Task: estimate the DFT-HSE06 result for substitutional Se paired with substitutional Te in diamond cubic Si (most stable geometry for each charge state).
Answer: relaxation volume for q = +1, E_F at the VBM 17.1 Å^3, relaxation volume at charge +1, Fermi level at the bottom of the conduction band 14.2 Å^3, formation energy shift per percent of tensile biaxial (001) strain, q = +1, at E_F = E_V -131 meV/%, dE_f/dε for uniaxial stress ∥ [110] (ε > 0 in tension, q = +1, E_F = E_VBM, min. over orientations) -87 meV/% and max ∂E_form/∂ε for [110] uniaxial stress, tension positive, maximum taken over orientations, charge state q = +1, ε_F = VBM -36 meV/%

Q: What does DFT-r2SCAN give for Si on C's site next to Si on C's site in 4H-SiC in P63mc (in its lowest form at each charge) (remark: not checked against measurements)?
A: The defect relaxation volume for q = 0 is 31.2 Å^3, the slope of the defect formation energy versus biaxial strain in the (001) plane (tensile positive) for charge state 0 is -829 meV/%, the dE_f/dε for uniaxial stress ∥ [100] (ε > 0 in tension, q = 0, min. over orientations) is -336 meV/% and the highest slope of formation energy vs. tensile strain among defect orientations, uniaxial stress along [100], charge 0 is -329 meV/%.

Q: What does DD-r2SCAN give for Ge on Al's site next to N on O's site in alpha-Al2O3 in R-3c (in its lowest form at each charge) (remark: not checked against measurements)?
A: The relaxation volume for q = +1, E_F at the VBM is 3.6 Å^3 and the relaxation volume at charge +1, Fermi level at the bottom of the conduction band is 11.7 Å^3.

Q: What does DFT-r2SCAN give for substitutional Sn on the Cd site in zinc-blende CdTe (most stable geometry for each charge state) (remark: not checked against measurements)?
A: The defect relaxation volume for q = 0 is 20.3 Å^3, the slope of the defect formation energy versus biaxial strain in the (001) plane (tensile positive) for charge state 0 is -33 meV/% and the formation energy change per unit tensile strain under [110] uniaxial stress, defect charge 0 is -17 meV/%.

Task: estimate the DD-r2SCAN result for Mg on Ga's site next to a vacancy of Ga in zinc-blende GaP in F-43m (in its lowest form at each charge) (remark: the pair may not be bound; not checked against measurements).
Answer: relaxation volume for q = -3, E_F at the VBM -5.4 Å^3, relaxation volume at charge -3, Fermi level at the bottom of the conduction band 3.1 Å^3, lower bound over defect orientations of the formation energy change per unit tensile biaxial strain in the (001) plane, charge -3, Fermi level at VBM 5 meV/%, biaxial strain coefficient of the defect formation energy ((001) plane, tensile positive), highest value over all orientations, charge state -3, Fermi energy at the valence-band edge 96 meV/%, dE_f/dε for uniaxial stress ∥ [110] (ε > 0 in tension, q = -3, E_F = E_VBM, min. over orientations) -7 meV/% and max ∂E_form/∂ε for [110] uniaxial stress, tension positive, maximum taken over orientations, charge state q = -3, ε_F = VBM 102 meV/%

Task: estimate the DD-r2SCAN result for substitutional C on the Si site paired with substitutional Ge on the Si site in β-Si3N4 (most stable geometry for each charge state) (remark: not checked against measurements).
Answer: relaxation volume for q = -2, E_F at the VBM 2.4 Å^3, relaxation volume at charge -2, Fermi level at the bottom of the conduction band -2.1 Å^3, formation energy shift per percent of tensile biaxial (001) strain, q = -2, at E_F = E_V 29 meV/%, dE_f/dε for uniaxial stress ∥ [100] (ε > 0 in tension, q = -2, E_F = E_VBM, min. over orientations) -10 meV/% and max ∂E_form/∂ε for [100] uniaxial stress, tension positive, maximum taken over orientations, charge state q = -2, ε_F = VBM 41 meV/%

Q: What does DFT-HSE06 give for Si on Hf's site next to interstitial Li in monoclinic HfO2 in P21/c (in its lowest form at each charge) (remark: not checked against measurements)?
A: The relaxation volume for q = -1, E_F at the VBM is 9.5 Å^3, the relaxation volume at charge -1, Fermi level at the bottom of the conduction band is 9.5 Å^3, the formation energy shift per percent of tensile biaxial (001) strain, q = -1, at E_F = E_V is -214 meV/% and the strain sensitivity of the charged-state formation energy at the VBM, q = -1, uniaxial tensile stress along [100], signed per unit tensile strain is -135 meV/%.

Task: estimate the DFT-HSE06 result for Si on Hf's site next to Si on Hf's site in HfSiO4 in I41/amd (in its lowest form at each charge) (remark: not checked against measurements).
Answer: relaxation volume for q = -2, E_F at the VBM 11.9 Å^3, relaxation volume at charge -2, Fermi level at the bottom of the conduction band 4.0 Å^3, formation energy shift per percent of tensile biaxial (001) strain, q = -2, at E_F = E_V -152 meV/%, dE_f/dε for uniaxial stress ∥ [100] (ε > 0 in tension, q = -2, E_F = E_VBM, min. over orientations) -76 meV/% and max ∂E_form/∂ε for [100] uniaxial stress, tension positive, maximum taken over orientations, charge state q = -2, ε_F = VBM -68 meV/%

Task: estimate the DD-r2SCAN result for substitutional Nb on the Sn site paired with a Sn vacancy in tetragonal rutile SnO2 (most stable geometry for each charge state) (remark: not checked against measurements).
Answer: relaxation volume for q = -3, E_F at the VBM 7.7 Å^3, relaxation volume at charge -3, Fermi level at the bottom of the conduction band -18.2 Å^3, formation energy shift per percent of tensile biaxial (001) strain, q = -3, at E_F = E_V -206 meV/% and strain sensitivity of the charged-state formation energy at the VBM, q = -3, uniaxial tensile stress along [100], signed per unit tensile strain -41 meV/%

Task: estimate the DFT-r2SCAN result for B on C's site next to Ge on C's site in C in Fd-3m (in its lowest form at each charge).
Answer: relaxation volume for q = +1, E_F at the VBM 12.2 Å^3, relaxation volume at charge +1, Fermi level at the bottom of the conduction band 13.0 Å^3, formation energy shift per percent of tensile biaxial (001) strain, q = +1, at E_F = E_V -611 meV/%, dE_f/dε for uniaxial stress ∥ [110] (ε > 0 in tension, q = +1, E_F = E_VBM, min. over orientations) -363 meV/% and max ∂E_form/∂ε for [110] uniaxial stress, tension positive, maximum taken over orientations, charge state q = +1, ε_F = VBM -240 meV/%

Q: What does DFT-r2SCAN give for interstitial N in NbAl3 in I4/mmm (most stable site, N next to 5 Al and 1 Nb) (remark: rough, from a coarse k-mesh)?
A: The defect relaxation volume is 6.0 Å^3.

Q: What does DFT-HSE06 give for Ta on Ga's site in zinc-blende GaAs in F-43m (in its lowest form at each charge)?
A: The defect relaxation volume for q = 0 is 7.8 Å^3, the slope of the defect formation energy versus biaxial strain in the (001) plane (tensile positive) for charge state 0 is -40 meV/% and the formation energy change per unit tensile strain under [110] uniaxial stress, defect charge 0 is -20 meV/%.